Simulation summary

We ran r²SCAN+rVV10 on BaHPO<sub>4</sub>·H<sub>2</sub>O [P2<sub>1</sub>] and found that its formation enthalpy is -2.15 eV per atom. We ran PBE on YHSe [P63/mmc] and found that its formation enthalpy is -1.43 eV per atom. We ran r²SCAN+rVV10 on CsSnF<sub>3</sub> [R3m] and found that its formation enthalpy is -2.70 eV per atom. We ran PBE on Ta<sub>3</sub>Ni<sub>4</sub>Be<sub>2</sub>Si<sub>2</sub> [Immm] and found that its formation enthalpy is -0.45 eV per atom. When Ni6Fe3Se4S4 [R3m] is calculated with PBE, the formation enthalpy is -0.34 eV per atom. When CsSr<sub>2</sub>BrCl<sub>4</sub> [I4/mcm] is calculated with r²SCAN+rVV10, the formation enthalpy is -2.68 eV per atom. We ran r2SCAN on LiMn<sub>2</sub>AgAs<sub>2</sub> [P4/nmm] and found that its formation enthalpy is -0.45 eV per atom. When Cs<sub>2</sub>S [Fm-3m] is calculated with r2SCAN, the formation enthalpy is -1.23 eV per atom. When Cs2S (Pnma) is measured, the formation enthalpy is -339.5 kJ/mol (298 K). When CsAuHg [I-42m] is calculated with r2SCAN, the formation enthalpy is -0.23 eV per atom. We ran PBE on V<sub>3</sub>Os [Pm-3n] and found that its formation enthalpy is -0.33 eV per atom. We ran PBE on Mg3Rh5B2 [P4/mbm] and found that its formation enthalpy is -0.56 eV per atom. We ran r2SCAN on trevorite (NiFe<sub>2</sub>O<sub>4</sub>) and found that its formation enthalpy is -1.41 eV per atom. When NiFe2O4 (Fd-3m) is measured, the formation enthalpy is -1077 kJ/mol (cubic).